1. Cs2MgSn [Cmcm], no spin: r2SCAN meta-GGA theoretical band gap 0.54 eV